Calculated properties

formula; space group; functional; result
MoNb2Ru3; P4/mmm; HSE06; computed bandgap 0.00 eV
CsSnGaCl6; P312; r2SCAN; "lowest Γ-point phonon frequency excluding acoustic modes (imaginary reported as negative) -49.74 cm^-1; mean clamped-ion dielectric constant 2.847; mean long-wavelength refractive index 1.687; linear birefringence (e-ray index minus o-ray index) -0.185"